With rev-vdW-DF2, we obtain for the band of the symmetric C-H stretch of CH3 bonded to Al (one mode per cell) at the reacting site after the step AlMe2(OiPr) → AlMe(OiPr)* + Me* on pristine Ru(0001) (computational cell 1.0 nm² in area) (remark: the product may have lower forms) a mean internuclear distance r of the bonds taking part in the stretch of 1.104 angstrom.
Calculations on hafnium-site cobalt (CoHf) in hafnon (hafnium silicate) (charge -1, spin 2, about C2v symmetry, nucleus: Co with 6 O at 2.03 to 2.12 Å, part of the defect and with the most spin) with r²SCAN on HSE06 geometries yield a Voronoi atomic spin population ρ of 3.143 electrons.
With TASK on r²SCAN+rVV10 geometries, we obtain for an MFM capacitor at V = 0 (film: Pca21 Hf₀.₅Zr₀.₅O₂ (001), both electrodes: W (110)) (8 cation planes thick, ordered alloy, bcc W strained to fit the film, abrupt single-domain model, polarization counted from cubic fluorite, with Pt in place of the metal of the electrode's first plane at its top interface, at the top electrode) (remark: the same calculation in r2SCAN+rVV10 missed its lab check; an electrode reconstructed; includes any change in the interface's bonding) a change in electron barrier height on polarisation reversal (pointing away from the electrode minus towards it) of -0.96 eV.
With r²SCAN with HSE06 band edges, we obtain for Pt on Mg's site in MgAl2O4 spinel (space group Fd-3m) (in the growth that favours it most, with chemical potentials relative to the elements of 0 eV for Pt and -5.14 eV for Mg) (remark: the defect may not keep this charge in a larger cell; an unsure finite-size correction; not checked against measurements) a charge-state +4 formation energy (E_F at the VB maximum) of -1.20 eV.
Calculations on aluminum-site magnesium (MgAl) in rhombohedral lanthanum aluminate (chemical potentials referenced to the elemental phases) with DFT-HSE06 (remark: a lower state may be missing; not checked against measurements) yield a formation energy ΔE_f with the Fermi level at the center of the bandgap of 1.89 eV, a preferred defect charge q with the electron chemical potential at mid-gap of -1 e, a charge-state +1 formation energy (E_F at the VB maximum) of 3.94 eV, a charge-state 0 formation energy (E_F at the VB maximum) of 4.28 eV and a charge-state -1 formation energy (E_F at the VB maximum) of 4.63 eV.
With DFT-r2SCAN, we obtain for an O atom (bonded to 1 In and 3 Zn; 3.73 Å from the defect) at an O vacancy with one H 3.4 Å away (charge -1; as H on metal; the missing O was bonded to 4 Zn; the metals nearest to the vacant site are In at 1.8 Å, Zn at 1.9 Å, Zn at 1.9 Å, Zn at 2.7 Å and Zn at 3.1 Å) in amorphous In-Zn-O with In:Zn = 1:3 (remark: such values missed their lab check; a learned potential made the glass; it may ionize in a larger cell; metals trap two of the electrons, and in HSE06 such forms are almost never as stable as charge +1) an electric quadrupole coupling constant C_Q of the O-17 nucleus of 2.52 MHz and an electric field gradient asymmetry parameter of 0.58.
Calculations on a vacancy of O next to a vacancy of O in ZrSiO4 (space group I41/amd) (charge -3, spin 1/2, about C1 symmetry, nucleus: O with 1 Si at 1.71 Å and 2 Zr at 2.12 to 2.20 Å, 3.9 Å from the atom with the most spin) with PBEsol on HSE06 geometries yield an isotropic hyperfine parameter a for ¹⁷O of 4.38 MHz, a ¹⁷O dipolar hyperfine coupling T (A∥ = a_iso + 2T) of -1.10 MHz, an eQV_zz/h at the ¹⁷O nucleus of -2.74 MHz and a Voronoi atomic spin population ρ of 0.001 electrons.
With DFT-PBEsol, we obtain for a lone Ti adatom on stepped Au(111) at the B step (triangular microfacet) (remark: the same calculation in r2SCAN+rVV10 missed its lab check on metal adatoms; the adatom is metastable, as it's lower once it enters or rearranges the surface) a step-foot adsorption energy, E_ads = E(slab+atom) − E(slab) − E(atom) of -5.509 eV.